DFT results

With r2SCAN+rVV10 with HSE06 band edges, we obtain for 1L-GaS/1L-Mo0.25W0.75Se2 (remark: this method failed a lab check: barrier for holes) a valence band offset ΔE_v (positive if lower in the top layer) of 1.471 eV.